Task: estimate the LAK on r2SCAN geometries result for an O atom (bonded to 2 Ga and 1 Zn; 3.67 Å from the defect) at interstitial H (charge +1; as a hydroxyl; nearest metals Zn at 2.4 Å, Zn at 2.5 Å, Ga at 2.6 Å, In at 2.7 Å and In at 2.8 Å) in amorphous In-Ga-Zn oxide (In:Ga:Zn = 4:2:3) (remark: such values missed their lab check; a learned potential made the glass).
Answer: ¹⁷O quadrupolar coupling constant C_Q 3.18 MHz

Task: estimate the HSE06 on r2SCAN geometries result for a Zn atom (neighbours O at 1.97, 1.98 and 1.99 Å; nearest metal Ga at 2.89 Å; 1.79 Å from the defect) at an O vacancy holding one H (charge 0; as H on metal; the missing O was bonded to 1 Ga and 2 Zn; nearest metals Ga at 1.7 Å, Zn at 1.8 Å, Zn at 1.8 Å, In at 3.1 Å and Zn at 3.5 Å) in amorphous InGaZnO4 with a low mass density of 5.24 g cm⁻³ (remark: not checked against measurements; a learned potential made the glass; it may ionize in a larger cell; the isotropic part lacks core polarization; this form is never the stable one in HSE06).
Answer: a_iso(⁶⁷Zn) 282 MHz, smallest-magnitude principal component of the zinc-67 hyperfine interaction 273 MHz, ⁶⁷Zn HFC tensor principal value of intermediate magnitude 274 MHz and largest-magnitude principal value of the ⁶⁷Zn hyperfine tensor 299 MHz

Q: What does RPBE//r2SCAN+rVV10 give for the etch step (*N)2SnF2 + HCl(g) → (*N)SnClF2 + *NH (HCl breaking the Sn-N back bond; once the site has reacted with 1 HF; Sn in place of the reacting Si atom; the site also has a dative bond to *NH2) on β-Si3N4(0001) with NH2 and NH coverages of 6.0 and 6.0 nm⁻² (1.50 nm² cell) (remark: r2SCAN+rVV10 missed its lab check on barriers; a higher saddle may lie on the way)?
A: The E_TS (relative to separated reactants) is 2.95 eV and the reverse barrier from an intermediate is 2.86 eV.

Task: estimate the transition-state theory on r2SCAN+rVV10 result for the ligand transfer O* + Hacnac → O-H* + acnac* (acnac = 4-iminopent-2-en-2-olate), which hands acnac to a top Zr atom (originally bonded to 6 O) on unmodified (-111) face of monoclinic-phase ZrO2 (1.33 nm² cell) (remark: not checked against measurements; the barrier may be largely the molecule's release from another site).
Answer: log10(k/s⁻¹) from the adsorbed state at 150 °C 9.3, log10(k/s⁻¹) from the adsorbed state at 250 °C 10.0 and log10(k/s⁻¹) from the adsorbed state at 350 °C 10.4

Task: estimate the CCSD(T)//ωB97X-D3(BJ) result for gas-phase formation of the bare Ta⁺ ion via e⁻ + Ta(SH) → Ta⁺ + SH + 2e⁻ (remark: not checked against measurements; a ground state's spin is unsure; an atom's spin-orbit lowering may be too small).
Answer: E_th (thermochemical, 0 K) 10.87 eV

Q: What does PBEsol give for Ruddlesden-Popper Sr2TiO4 with 2 Pb for Sr in 4 formula units (lowest arrangement found, stress-free, space group P-1, the ideal Ruddlesden-Popper cell's axes a ≤ b) (remark: the same calculation in PBEsol on the r2SCAN+rVV10 structure missed its lab check)?
A: The electronic contribution to the permittivity along a is 5.90, the ε^∞_bb is 5.76 and the ε^∞_cc is 5.37.

Task: estimate the scalar-relativistic r2SCAN result for a single gas-phase pair of neutral Xe and La atoms (lowest electronic state found, positive if the La end is positive).
Answer: permanent dipole moment (PDM) at R = 2.4 Å -0.97 D, permanent dipole moment (PDM) at R = 2.6 Å -1.43 D, permanent dipole moment (PDM) at R = 2.8 Å -1.77 D, permanent dipole moment (PDM) at R = 3 Å -1.71 D, permanent dipole moment (PDM) at R = 3.25 Å -1.73 D and permanent dipole moment (PDM) at R = 3.5 Å -1.58 D

Q: What does transition-state theory on ωB97M-V//PBE0-D3(BJ) with Lindemann falloff give for the gas-phase reaction BHCl2 → BCl + HCl (remark: this method missed its lab check on main-group rates)?
A: The log10 of the rate coefficient in s⁻¹ at 300 °C with N2 as bath gas at 100 Pa is -20.9.

Task: estimate the RPBE//r2SCAN+rVV10 result for the reaction O-H* + HfCl4 → O-HfCl3* + HCl (first ligand exchange) on hydroxylated α-Al2O3(0001), with 5.1 terminal OH and 5.1 bridging OH per nm² (1.37 nm² cell) (remark: r2SCAN+rVV10 missed its lab check on barriers; a higher saddle may lie on the way).
Answer: energy of the transition state with respect to the infinitely separated reactants 2.09 eV and E(TS) − E(adsorbed products) 0.08 eV

Task: estimate the B2GP-PLYP-D3(BJ)//ωB97X-D3(BJ) result for electron-impact cracking of NbCl5 gas to NbCl4⁺ + Cl + 2e⁻ (remark: not checked against measurements).
Answer: E_th (thermochemical, 0 K) 10.63 eV

Q: What does r²SCAN give for interstitial Y in diamond cubic Si (Fd-3m) (in its lowest form at each charge)?
A: The (+3/+2) thermodynamic transition level above the valence band edge is 0.00 eV, the rate of change with pressure of E_T − E_V for the (+3/+2) level is -14 meV/GPa and the shift per unit pressure of the (+3/+2) trap depth measured from the conduction band edge, E_C − E_T is -3 meV/GPa.

Task: estimate the RPBE//rev-vdW-DF2 result for AlH2Cl* → AlHCl* + H* on Ru(0001).
Answer: activation barrier relative to the adsorbed reactant 0.07 eV and transition-state energy relative to the gas-phase reactant -2.87 eV